According to PBEsol, CsAgPo (No. 129) ((001)-plane biaxial strain: +1%) (remark: without LO-TO splitting) has a highest Γ-point phonon frequency of 92 cm⁻¹.
According to MACE-MPA-0 (machine-learned potential), Mg3Nb2O8 (C2/m) (-4.5% uniaxial strain along [001]) (remark: without LO-TO splitting) has a highest Γ-point phonon frequency of 809 cm⁻¹.
At the HSE06 level, PdGaSn (No. 216) (lattice fixed to that of PdAlSn) (remark: without LO-TO splitting) shows a highest Γ-point phonon frequency of 174 cm⁻¹.
At the PET-MAD-S 1.6 (machine-learned potential) level, YAu3Ge (P4mm) (remark: without LO-TO splitting) shows a highest Γ-point phonon frequency of 246 cm⁻¹.
According to EAM (force field), TiPt₆Pd (No. 123) (under an applied pressure of 15 GPa) (remark: without LO-TO splitting) has a highest Γ-point phonon frequency of 276 cm⁻¹.
At the r²SCAN level, YZrB₄ (No. 191) (remark: without LO-TO splitting) shows a highest Γ-point phonon frequency of 740 cm⁻¹.
According to PET-MAD-S 1.6 (machine-learned potential), MgLa₂ (No. 63) (remark: doubtful: it relaxed to a cell whose proportions differ from the given one's by over 8%; without LO-TO splitting) has a highest Γ-point phonon frequency of 227 cm⁻¹.
At the Stillinger-Weber (force field) level, Cd3ZnS2Te2 (P3m1) (at 6 GPa) (remark: without LO-TO splitting) shows a highest Γ-point phonon frequency of 438 cm⁻¹.
At the HSE06 level, Li₃LaAs₂ (No. 164) (remark: without LO-TO splitting) shows a highest Γ-point phonon frequency of 413 cm⁻¹.
At the r²SCAN level, ordered In₀.₄Al₀.₆As₀.₆P₀.₄ (No. 160) ((0001)-plane biaxial strain: +1%) (remark: without LO-TO splitting) shows a highest Γ-point phonon frequency of 447 cm⁻¹.
At the PBEsol level, Ir2RhCu (I-4m2) (remark: without LO-TO splitting) shows a highest Γ-point phonon frequency of 239 cm⁻¹.
According to PBEsol, VPdSi₂ (No. 123) (remark: without LO-TO splitting) has a highest Γ-point phonon frequency of 348 cm⁻¹.